AgAlF₅ (space group No. 15) by r2SCAN => heat of formation -2.72 eV atom⁻¹